Simulation summary

At the DFT (r2SCAN) level, a Ge-on-In substitution (GeIn) (next to 4 N) in monoclinic As1 In4 N3 [Cm] (1 in 16) shows an a of 13.67 angstrom, a lattice parameter b of 3.721 angstrom, a lattice constant c of 6.416 angstrom, an average bond length at the dopant site (4 nearest neighbors) of 2.001 angstrom and a volumetric strain based on volume per atom of -1.483 %.
At the DFT (r2SCAN) level, a Te-on-P substitution (TeP) in orthorhombic Cu1 I1 Mg1 P1 [Pmm2] (25% Te) shows an a of 3.817 angstrom, a lattice parameter b of 4.375 angstrom, a lattice constant c of 6.464 angstrom, an average bond length at the dopant site (4 nearest neighbors) of 2.683 angstrom and a volumetric strain based on volume per atom of 4.616 %.
According to DFT (r2SCAN), a C-on-N substitution (CN) (site 4 of 7) in rhombohedral Al3 Ga3 N7 Sc1 [R3m] (14.3% C) has an a of 2.964 angstrom, a lattice constant c of 51.67 angstrom, an average bond length at the dopant site (6 nearest neighbors) of 2.205 angstrom and a volumetric strain based on volume per atom of 1.942 %.
At the DFT (r2SCAN) level, a B-on-C substitution (BC) (next to 3 Hf and 3 Zr) in monoclinic C2 Hf3 N3 Zr2 [Cm] (1 in 6) shows an a of 5.649 angstrom, a lattice parameter b of 3.262 angstrom, a lattice constant c of 13.44 angstrom, an average bond length at the dopant site (6 nearest neighbors) of 2.318 angstrom and a volumetric strain based on volume per atom of 0.804 %.
According to DFT (r2SCAN), tetragonal Sb1 Sc5 Te4 [I4/m] has an a of 9.312 angstrom, a lattice constant c of 5.884 angstrom, a volumetric mass density of 5.577 g cm⁻³, a mean NN distance of 2.901 angstrom and a shortest interatomic contact of 2.859 angstrom.
At the DFT (r2SCAN) level, a C-on-Se substitution (CSe) (site 3 of 3) in orthorhombic Cu2 Mg1 Se4 Si1 [Pmn21] (1 in 16) shows an a of 7.884 angstrom, a lattice parameter b of 6.784 angstrom, a lattice constant c of 6.368 angstrom, an average bond length at the dopant site (4 nearest neighbors) of 1.945 angstrom and a volumetric strain based on volume per atom of -3.130 %.
At the DFT (r2SCAN) level, PtRu2NiGe4 [Pm] shows an a of 5.641 angstrom, a lattice parameter b of 3.254 angstrom, a lattice constant c of 6.490 angstrom and a β angle of the conventional unit cell of 90.08 °.
At the DFT (r2SCAN) level, tetragonal As1 Pt5 Zn1 [P4/mmm] shows an a of 3.923 angstrom and a lattice constant c of 7.123 angstrom.
According to DFT (r2SCAN), a Si-on-Ga substitution (SiGa) in trigonal Ga2 Ge1 Rh2 [P-3m1] (1 in 12) has an a of 4.142 angstrom, a lattice constant c of 5.204 angstrom, an average bond length at the dopant site (11 nearest neighbors) of 2.754 angstrom and a volumetric strain based on volume per atom of -0.214 %.
At the DFT (r2SCAN) level, an Al-on-Sn substitution (AlSn) (site 1 of 2) in orthorhombic Fe1 Mn2 Sn3 [Cmmm] (1 in 18) shows an a of 5.481 angstrom, a lattice parameter b of 9.247 angstrom, a lattice constant c of 4.561 angstrom, an average bond length at the dopant site (6 nearest neighbors) of 2.650 angstrom and a volumetric strain based on volume per atom of -1.017 %.
According to DFT (r2SCAN), a Sn-on-Ge substitution (SnGe) in tetragonal Ge1 Sc2 [P4/nmm] (1 in 8) has an a of 4.098 angstrom, a lattice constant c of 7.511 angstrom, an average bond length at the dopant site (9 nearest neighbors) of 2.985 angstrom and a volumetric strain based on volume per atom of 1.931 %.
According to DFT (r2SCAN), Zr substituting for In in zinc-blende InSb [F-43m] (1 in 16) has an a of 6.572 angstrom, an average bond length at the dopant site (4 nearest neighbors) of 2.837 angstrom and a volumetric strain based on volume per atom of 0.706 %.
At the DFT (r2SCAN) level, orthorhombic Ag1 Au3 [Cmmm] shows an a of 5.815 angstrom, a lattice parameter b of 8.258 angstrom and a lattice constant c of 2.910 angstrom.
According to DFT (r2SCAN), a freestanding sheet of Nb1 S3 Se1 W1 has an a of 3.310 angstrom, a lattice parameter b of 5.738 angstrom and a thickness between the outermost atoms of 3.245 angstrom.
According to hybrid DFT (HSE06), Tl substituting for In in BiInO3 [Pnma] (1 in 8) has an a of 6.062 angstrom, a lattice parameter b of 8.124 angstrom, a lattice constant c of 5.603 angstrom, an average bond length at the dopant site (6 nearest neighbors) of 2.261 angstrom and a volumetric strain based on volume per atom of 0.933 %.
At the DFT (r2SCAN) level, a Cl-on-C substitution (ClC) (site 2 of 3) in rhombohedral C5 Ti8 [R-3m] (1 in 10) shows an a of 6.204 angstrom, a lattice constant c of 14.98 angstrom, an average bond length at the dopant site (6 nearest neighbors) of 2.329 angstrom and a volumetric strain based on volume per atom of 3.624 %.
According to DFT-PBEsol, a Li-on-Ga substitution (LiGa) (4-fold site) in orthorhombic Bi1 Ga3 Pt4 Sr2 [C222] (1 in 9) has an a of 6.049 angstrom, a lattice parameter b of 6.332 angstrom, a lattice constant c of 10.77 angstrom, an average bond length at the dopant site (4 nearest neighbors) of 2.881 angstrom and a volumetric strain based on volume per atom of -0.628 %.
According to DFT (r2SCAN), Sb substituting for Zr (next to 6 Te) in a sheet of Zr2SeTe3 (1 in 12) has an a of 7.964 angstrom, a thickness between the outermost atoms of 3.611 angstrom, an average bond length at the dopant site (6 nearest neighbors) of 3.006 angstrom and an areal strain based on area per atom of 1.091 %.
At the DFT-PBEsol level, an Y-on-Mo substitution (YMo) in D019 MoCo3 (1 in 6) shows an a of 5.082 angstrom, a lattice constant c of 4.069 angstrom, an average bond length at the dopant site (12 nearest neighbors) of 2.617 angstrom and a volumetric strain based on volume per atom of 2.678 %.
At the DFT-PBEsol level, monoclinic Pt2 Rh1 Sc1 [C2/m] shows an a of 5.514 angstrom, a lattice parameter b of 5.514 angstrom, a lattice constant c of 3.970 angstrom, a volumetric mass density of 14.81 g cm⁻³, a mean NN distance of 2.757 angstrom and an average nearest-neighbor distance around Rh (CN = 12) of 2.774 angstrom.
According to hybrid DFT (HSE06), monoclinic O7 Sc2 V2 [C2/m] has an a of 6.212 angstrom, a lattice parameter b of 8.930 angstrom, a lattice constant c of 5.087 angstrom, a volumetric mass density of 3.627 g cm⁻³, a mean NN distance of 1.836 angstrom and a β angle of the conventional unit cell of 99.76 °.
According to DFT (r2SCAN), a Cs-on-Ba substitution (CsBa) in cubic BaFeO3 [Pm-3m] (1 in 8) has an a of 3.941 angstrom, an average bond length at the dopant site (12 nearest neighbors) of 2.854 angstrom and a volumetric strain based on volume per atom of 0.156 %.
According to DFT (r2SCAN), hexagonal Al6 Co1 Ge2 [P-62m] has an a of 6.612 angstrom, a lattice constant c of 3.744 angstrom, a volumetric mass density of 4.288 g cm⁻³, a mean NN distance of 2.465 angstrom and a shortest interatomic contact of 2.422 angstrom.
At the DFT (r2SCAN) level, an Au-on-Sn substitution (AuSn) in hexagonal Sn3 Ti5 [P63/mcm] (1 in 12) shows an a of 8.020 angstrom, a lattice constant c of 5.412 angstrom, an average bond length at the dopant site (11 nearest neighbors) of 2.869 angstrom and a volumetric strain based on volume per atom of -0.803 %.